Simulation summary

We ran LAK on a neutral Sn vacancy in NiAlSn (F-43m) (24-atom cell) and found that its density of states within about 0.4 eV of the Fermi level is 0.385 states/eV per atom. When In3Ga4AlSb8 (Cm) is calculated with PBE0, the calculated widest gap near the Fermi level is 0.888 eV and the calculated gap between filled and empty levels is 0.888 eV. We ran r²SCAN+SOC on Au on the Ga site in rocksalt GaTe (substituted fraction x = 1/16) (remark: doubtful) and found that its substitution energy is 0.2 eV. We ran vdW-DF3-opt1 on a (100) slab of ordered Cd₀.₈Zn₀.₂S₀.₂Te₀.₈ (Imm2) (6.7 Å thick) (remark: doubtful: the cells may differ in a second way, such as a distortion that only some of them made, so their differences needn't come from the stated change) and found that its calculated band gap is 1.2 eV. We ran r²SCAN+D3(BJ)+SOC on Ag on the Cu site in Cu₂CaO₃ (Pmmn) (substituted fraction x = 1/16) (remark: doubtful: the cells may differ in a second way, such as a distortion that only some of them made, so their differences needn't come from the stated change) and found that its density of states within about 0.4 eV of the Fermi level is 0.236 states/eV per atom. When a neutral Si vacancy in CaRuFeSi2 (I-4m2) (25-atom cell) is calculated with r²SCAN, the mean outward shift of the defect site's first shell of neighbours is -0.111 Å and the largest shift of a host atom is 0.287 Å. We ran GGA-PBEsol on SiC₂N₄ (Pn-3m) and found that its onset of strong absorption (10 per μm) is 4.353 eV, its reflectance at 589 nm is 7.959 %, its refractive index at 589 nm is 1.786, its extinction coefficient at 589 nm is 0.000, its refractive index at 193 nm is 1.128 and its extinction coefficient at 193 nm is 1.137. When a (001) slab of Ir₄BaSi₄ (I4/m) (8.2 Å thick) is calculated with GGA-PBEsol, the calculated band gap is 0.0 eV. We ran HSE06+D3(BJ) on TaHf₃Se₈ (P2/m) and found that its calculated band gap is 0.0 eV. When a (11-20) slab of GaAuZr₄N₂ (P-6m2) (8.1 Å thick) is calculated with r²SCAN, the density of states within about 0.2 eV of the Fermi level is 0.580 states/eV per atom. We ran GGA-PBEsol on Cd5S4Se (R-3m) and found that its bulk modulus is 81 GPa. We ran PET-OMAD-S (machine-learned potential) on PdHfSi₂ (Pmc2₁) and found that its bulk modulus is 141 GPa. When PtLaSbO₆ (P312) is calculated with vdW-DF2 (remark: doubtful), the mean electron mass is 3.35 electron masses. When Ga on the Mg site (site 2 of 2) in β-MoMgO₄ (C2/m) (25% Ga substitution) is calculated with GAM, the net spin moment of the cell is 1 μB and the largest spin moment on one atom is 0.265 μB. We ran r²SCAN+rVV10 on a (11-20) slab of NiZr₂P₂ (P6₃/mmc) (7.5 Å thick) and found that its surface energy is 2.3 J/m². When a neutral Cd interstitial in CdPb₂Se₃ (P-3m1) (24-atom cell, μ_i = μ_i(pure element)) is calculated with PET-OMat-S (machine-learned potential), the defect formation energy is 1.8 eV.